DFT results

Task: estimate the GGA-PBEsol result for orthorhombic Hf3SnO8 (space group Pmm2, No. 25) (under uniaxial strain of +1% in the [100] direction).
Answer: hole effective mass m_h* harmonically averaged over directions 1.450 m0